DFT results

Task: estimate the WC result for La2Pd5Pt3Al6 [Pm] (remark: doubtful: it includes the strain energy of another functional's geometry).
Answer: mixing enthalpy with respect to R-3m LaPt4Al3 and R-3m LaPd4Al3 31.25 meV/atom